ωB97M-V/C-PCM//B3LYP-D4 gives the aqueous cleavage of the Si-Sb bond of SiH2(OH)-SbH2 (a cluster model of antimony-doped silicon) by HF2⁻ (3 further explicit waters, etchant at 1 mol/L, associative path) (remark: this method missed its lab check; in ωB97M-V/SMD it lies below a neighboring minimum, so is no barrier from that side) a Gibbs free energy of TS2 (Si–Sb bond cleavage with H transfer) relative to the separated reactants at 25 °C of 15.1 kJ/mol.

PBE0-D3(BJ)/SMD//B3LYP-D4 predicts that the aqueous cleavage of the Si-O bond of Si(OSi(OH)3)(OH)2-OSi(OH)3 (a cluster model of SiO2) by HF2⁻ (associative pathway, 3 additional explicit waters, etchant concentration 1 mol/L) (remark: this method missed its lab check; in ωB97M-V/SMD it lies below a neighboring minimum, so is no barrier from that side) has a free energy of the hydrogen-transfer transition state TS2 with respect to the isolated reactants at 25 °C of 21.4 kJ/mol.

PBE0-D3(BJ)/SMD//B3LYP-D4 gives Si–C bond cleavage in Si(OH)3-CH2CH2SiH3 (SiC or SiCO cluster model) via acid hydrolysis with H3O⁺ in water (explicit solvation by 3 extra waters, 1 molar etchant, dissociative channel) (remark: this method missed its lab check; no saddle was found, so a constrained structure stands in for it; probably too high, as the hydronium must stay beside the bond) a ΔG_TS2 (Si-O bond forming + H transfer, T = 25 °C, relative to the free reactants) of 114.5 kJ/mol.

LC-ωPBE-D3(BJ)/SMD//B3LYP-D4 predicts that the aqueous cleavage of the Si-N bond of SiF3-NHSiH3 (a cluster model of silicon nitride) by water (helped by acetic acid) (associative pathway, 3 additional explicit waters, etchant concentration 1 mol/L) (remark: this method missed its lab check; in ωB97M-V/SMD it lies below a neighboring minimum, so is no barrier from that side) has a free energy of the hydrogen-transfer transition state TS2 with respect to the isolated reactants at 25 °C of 2.5 kJ/mol.

ωB97M-V/SMD//B3LYP-D4 predicts that the aqueous cleavage of the Sb-O bond of Sb(OH)2-OSb(OH)2 (a cluster model of the native oxide of a III-V compound of Sb) by water (associative reaction in pure water with 3 more waters included explicitly) (remark: this method missed its lab check; in ωB97M-V/SMD it lies below a neighboring minimum, so is no barrier from that side) has a free energy of the hydrogen-transfer transition state TS2 with respect to the isolated reactants at 25 °C of 65.7 kJ/mol.

ωB97M-V/C-PCM//B3LYP-D4 predicts that Sn–O bond cleavage in Sn(OH)3-OSn(OH)2CH3 (tin-oxo photoresist cluster model) by H3PO4 in aqueous solution (pathway with the entering group first bound to the metal, at 1 M etchant with 3 more explicit waters) (remark: this method missed its lab check; no saddle was found, so a constrained structure stands in for it; in ωB97M-V/SMD it lies below a neighboring minimum, so is no barrier from that side; includes the metal's uptake of water; the metal may hold too few waters; forms with a further bridge, which can be much lower, were left out) has a ΔG of TS2 vs. separated reactants (Sn–O cleavage, 25 °C) of -38.0 kJ/mol.

LC-ωPBE-D3(BJ)/SMD//B3LYP-D4 predicts that the aqueous oxidation of the Ge-Si bond of Ge(GeH3)(SiH3)(OH)-SiH3 (a cluster model of SiGe) by H2O2 (3 further explicit waters, etchant at 1 mol/L, multistep oxidation) (remark: this method missed its lab check; no saddle was found, so a constrained structure stands in for it) has a ΔG of TS2 vs. separated reactants (Ge–Si cleavage, 25 °C) of 79.1 kJ/mol.

LC-ωPBE-D3(BJ)/SMD//B3LYP-D4 predicts that the neutral aqueous hydrolysis of Si(OH)F2-F at the Si–F bond (associative reaction in pure water with 3 more waters included explicitly) (remark: this method missed its lab check; in ωB97M-V/SMD it lies below a neighboring minimum, so is no barrier from that side) has a free energy of the hydrogen-transfer transition state TS2 with respect to the isolated reactants at 25 °C of 1.2 kJ/mol.

PBE0-D3(BJ)/SMD//B3LYP-D4 gives the aqueous cleavage of the Si-Si bond of SiH(SiH3)2-SiH3 (a cluster model of silicon) by water (3 further explicit waters, in pure water, direct path with no adduct) (remark: this method missed its lab check; in ωB97M-V/SMD it lies below a neighboring minimum, so is no barrier from that side) a ΔG(TS2, 2 H transfers) vs. separated reactants at 25 °C of 123.6 kJ/mol.

ωB97M-V/SMD//B3LYP-D4 predicts that Ge–Ge bond oxidation in GeF3-GeH3 (a germanium cluster model) by H2O2 in aqueous solution (multistep oxidation in 1 M etchant with 3 extra explicit solvent waters) (remark: this method missed its lab check; the vibrations don't confirm a saddle) has a G(TS2) − G(separated reactants) at 25 °C (TS2: Ge–O formation + 2 H transfers) of 48.0 kJ/mol.

ωB97M-V/SMD//B3LYP-D4 gives the aqueous cleavage of the Si-As bond of Si(OH)3-AsH2 (a cluster model of arsenic-doped silicon) by HF2⁻ (associative pathway, 3 additional explicit waters, etchant concentration 1 mol/L) (remark: this method missed its lab check; in ωB97M-V/SMD it lies below a neighboring minimum, so is no barrier from that side) a ΔG of TS2 vs. separated reactants (Si–As cleavage, 25 °C) of 32.5 kJ/mol and a Gibbs energy ΔG of transition state 3 (hydrogen transfer step) with respect to infinitely separated reactants at 25 °C of 13.4 kJ/mol.

r2SCAN-D4/SMD//B3LYP-D4 predicts that aqueous Si–N bond cleavage in Si(NH2)2F-NHSiH3 (Si3N4 cluster model) by H2O with the assistance of NH3 (associative pathway, 3 additional explicit waters, etchant concentration 1 mol/L) (remark: this method missed its lab check; in ωB97M-V/SMD it lies below a neighboring minimum, so is no barrier from that side) has a free energy of the hydrogen-transfer transition state TS2 with respect to the isolated reactants at 25 °C of 6.5 kJ/mol and a Gibbs energy ΔG of transition state 3 (hydrogen transfer step) with respect to infinitely separated reactants at 25 °C of -22.9 kJ/mol.

ωB97M-V/C-PCM//B3LYP-D4 predicts that the aqueous SiH2(OH)-Ge(GeH3)3 + HF2⁻ reaction (Si–Ge cleavage, SiGe cluster model) (associative pathway, 3 additional explicit waters, etchant concentration 1 mol/L) (remark: this method missed its lab check; in ωB97M-V/SMD it lies below a neighboring minimum, so is no barrier from that side; the vibrations don't confirm a saddle) has a ΔG of TS2 vs. separated reactants (Si–Ge cleavage, 25 °C) of 22.3 kJ/mol.

ωB97M-V/C-PCM//B3LYP-D4 gives the aqueous cleavage of the Ta-O bond of TaO(OH)2-OTaO(OH)2 (a cluster model of Ta2O5) by H2O2 (keeping its O-O bond) (3 further explicit waters, etchant at 1 mol/L, a path on which the metal first binds the new group) (remark: this method missed its lab check; in ωB97M-V/SMD it lies below a neighboring minimum, so is no barrier from that side; includes the metal's uptake of water; the metal may hold too few waters; forms with a further bridge, which can be much lower, were left out) a free energy of the hydrogen-transfer transition state TS2 with respect to the isolated reactants at 25 °C of -94.6 kJ/mol.

PBE0-D3(BJ)/SMD//B3LYP-D4 gives the aqueous cleavage of the Si-N bond of Si(NH2)3-NHSiH3 (a cluster model of silicon nitride) by water (helped by H2SO4) (3 further explicit waters, etchant at 1 mol/L, its parts already together, associative path) (remark: this method missed its lab check; in ωB97M-V/SMD it lies below a neighboring minimum, so is no barrier from that side) a free energy of the hydrogen-transfer transition state TS2 with respect to the isolated reactants at 25 °C of -69.2 kJ/mol and a G(TS5) − G(separated reactants) for H transfer at 25 °C of -107.1 kJ/mol.

ωB97M-V/SMD//B3LYP-D4 gives the aqueous cleavage of the Si-Si bond of SiHF-Si on an edge of a ten-atom cage cut from silicon and capped with H, as on a (100) face (a cluster model of silicon) by OH⁻ (3 further explicit waters, etchant at 1 mol/L, associative path) (remark: this method missed its lab check; no saddle was found, so a constrained structure stands in for it) a ΔG(TS2, Si–Si cleavage) vs. separated reactants at 25 °C of -19.9 kJ/mol.

ωB97M-V/C-PCM//B3LYP-D4 gives aqueous hydrolysis of the silicon–nitrogen bond by H2O in silicon nitride modeled as the Si(OH)3-NH2 cluster (associative reaction in pure water with 4 more waters included explicitly) (remark: this method missed its lab check; in ωB97M-V/SMD it lies below a neighboring minimum, so is no barrier from that side) a ΔG(TS2, 2 H transfers) vs. separated reactants at 25 °C of 48.7 kJ/mol.

PBE0-D3(BJ)/SMD//B3LYP-D4 gives H3PO4-assisted hydrolysis of the Si–F bond in Si(OSiH3)3–F (a cluster model of fluorinated SiO2) in aqueous solution (associative pathway, 3 additional explicit waters, etchant concentration 1 mol/L) (remark: this method missed its lab check; in ωB97M-V/SMD it lies below a neighboring minimum, so is no barrier from that side) a free energy of the hydrogen-transfer transition state TS2 with respect to the isolated reactants at 25 °C of 52.7 kJ/mol.

PBE0-D3(BJ)/SMD//B3LYP-D4 gives the aqueous cleavage of the Si-O bond of Si(OSiH3)3-OH (a cluster model of SiO2) by F⁻ with NH4⁺ (3 further explicit waters, etchant at 1 mol/L, its parts already together, associative path) (remark: this method missed its lab check; in ωB97M-V/SMD it lies below a neighboring minimum, so is no barrier from that side; a structure keeps a stray imaginary mode) a free energy of the hydrogen-transfer transition state TS2 with respect to the isolated reactants at 25 °C of 47.2 kJ/mol.

ωB97M-V/SMD//B3LYP-D4 predicts that the aqueous hydrolysis of the Si-N bond of Si(NHSiH3)(OSiH3)(OH)-NHSiH3 (SiON cluster model) assisted by H3PO4 (associative pathway, 3 additional explicit waters, etchant concentration 1 mol/L) (remark: this method missed its lab check; in ωB97M-V/SMD it lies below a neighboring minimum, so is no barrier from that side) has a free energy of the hydrogen-transfer transition state TS2 with respect to the isolated reactants at 25 °C of 33.6 kJ/mol.

r2SCAN-D4/SMD//B3LYP-D4 gives Ge-Si bond oxidation in an aqueous medium with HO2⁻ as the oxidant (SiGe represented by a Ge(GeH3)2(OH)-SiH3 cluster) (multistep oxidation in 1 M etchant with 3 extra explicit solvent waters) (remark: this method missed its lab check; no saddle was found, so a constrained structure stands in for it) a ΔG of TS2 vs. separated reactants (Ge–Si cleavage, 25 °C) of 17.2 kJ/mol.

ωB97M-V/SMD//B3LYP-D4 predicts that the aqueous hydrolysis of the Si-N bond of Si(NHSiH3)2F-NHSiH3 (Si3N4 cluster model) assisted by ethylenediamine (EDA) (associative pathway, 3 additional explicit waters, etchant concentration 1 mol/L) (remark: this method missed its lab check; in ωB97M-V/SMD it lies below a neighboring minimum, so is no barrier from that side) has a free energy of the hydrogen-transfer transition state TS2 with respect to the isolated reactants at 25 °C of 25.9 kJ/mol.

DLPNO-CCSD(T)/CBS//B3LYP-D4 plus ωB97M-V/SMD solvation predicts that the aqueous cleavage of the Si-Si bond of SiH2(OH)-SiH2PH2 (a cluster model of phosphorus-doped silicon) by OH⁻ (3 further explicit waters, etchant at 1 mol/L, associative path) (remark: this method missed its lab check; in ωB97M-V/SMD it lies below a neighboring minimum, so is no barrier from that side) has a ΔG(TS2, Si–Si cleavage) vs. separated reactants at 25 °C of 15.3 kJ/mol.

ωB97M-V/C-PCM//B3LYP-D4 predicts that the aqueous cleavage of the Si-O bond of Si(CH=CH2)(OH)2-OSiH3 (a cluster model of a low-k film or a silane's monolayer) by HF (associative pathway, 3 additional explicit waters, etchant concentration 1 mol/L) (remark: this method missed its lab check; in ωB97M-V/SMD it lies below a neighboring minimum, so is no barrier from that side) has a free energy of the hydrogen-transfer transition state TS2 with respect to the isolated reactants at 25 °C of 48.4 kJ/mol and a ΔG‡ for Si-O bond cleavage via TS3 measured from the separated reactants at 25 °C of 39.5 kJ/mol.